Calculated properties

hexagonal BN, beryllium–carbon complex (Be(B)–C(N)), at the measured lattice, charge 0, spin 1, about C2v symmetry, nucleus: N with 2 B at 1.41 to 1.42 Å and 1 Be at 1.51 Å, 2.75 Å from the atom with the most spin, mean of 2 alike by HSE06 (remark: the ground state is unsure) → principal component of A(¹⁴N) with the smallest absolute value 2.04 MHz, principal component of A(¹⁴N) with the second-largest magnitude 2.50 MHz, ¹⁴N hyperfine A-tensor eigenvalue with the largest absolute value 6.00 MHz, core contribution to A_iso(¹⁴N) -1.20 MHz
α-cristobalite SiO2(101) with 4.9 single silanols per nm², band of the Mo-N stretch of N bonded to two C and Mo (3 modes per cell) at the reacting site after the step O-H* + Mo(NMe2)4 → O-Mo(NMe2)3* + HNMe2, 1.6 nm² cell by r2SCAN+rVV10 (remark: the product may have lower forms; less sure, as it couples to atoms that were held) → share of the assigned vibration in the band 40 %
bare (111)-oriented nickel surface, C atom (in C2H6N; bonded to 3 H and N; one of 2 alike) of the adsorbed product of the step Ti(NMe2)4 → Ti(NMe2)3* + NMe2*, coverage 1.20 × 10¹⁴ cm⁻² by PBEsol ΔSCF on r2SCAN+rVV10 geometries (remark: not checked against measurements; the product may have lower forms) → core-level C 1s binding-energy shift (relative to C bonded to 3 H and N in gaseous Ti(NMe2)4, a mean over 8 such atoms, after adding the adsorbate-free surface's work function) -0.51 eV
monoclinic HfO2 in #14, scandium–zirconium complex (Sc(Hf)–Zr(Hf)), charge -1, atom: Zr with 7 O at 2.02 to 2.28 Å, part of the defect by r2SCAN ΔSCF (remark: such values missed their lab check, which had only other elements) → Zr 3d XPS chemical shift vs. Zr on the Hf site (q = 0) -0.26 eV, initial-state Zr 3d binding-energy shift with respect to the Zr_Hf defect with charge 0 -0.26 eV, final-state contribution to the Zr 3d core-level shift relative to Zr on the Hf site in charge state 0 0.00 eV
gas-phase dissociation Ru(NH2)(hfac)(CO)2⁺ → Ru(NH2)(hfac)(CO)⁺ + CO, hfac: hexafluoroacetylacetonato by ωB97M-V//ωB97X-D3(BJ) (remark: not checked against measurements) → ΔE of dissociation at 0 K 1.43 eV
PbF2 (bulk) in Fm-3m, etch reaction PbF2(s) + 2 Hacac(g) → Pb(acac)2(g) + 2 HF(g) by HSE06-D3(BJ)//r2SCAN+rVV10 (remark: only r2SCAN+rVV10 has a lab check's verdict) → overall reaction energy per atom removed 2.12 eV
MoCl4 adsorbed on the silicon-terminated (112) face of tetragonal MoSi2 already covered with 8.1 chlorine atoms per square nanometer, surface cell area 1.24 nm² by r2SCAN+rVV10//rev-vdW-DF2 (remark: the same calculation in rev-vdW-DF2 missed its lab check on clean surfaces; the surface itself rearranges; it may split as it lands; the layer has a lower arrangement that the search missed; may include a further rebuilding of the surface; it binds differently on the clean surface) → shift in adsorption energy vs. the clean surface (positive if weaker) 2.29 eV
product complex of the gas-phase ligand exchange Rh(C2H4)2(acac) + Si2H6 → RhH(C2H4)2 + CH3C(O)CHC(CH3)OSiH2SiH3, singlet; acac: acetylacetonate by ωB97X-D3(BJ) → Mayer bond order of the additional Rh–H bond between the two reactants 0.50, internuclear distance R(C–Si) of the additional bond between the two reactant fragments 2.81 angstrom, Mayer bond order of the additional C–Si bond between the two reactants 0.16, Hirshfeld fragment charge (first reactant) 0.29 e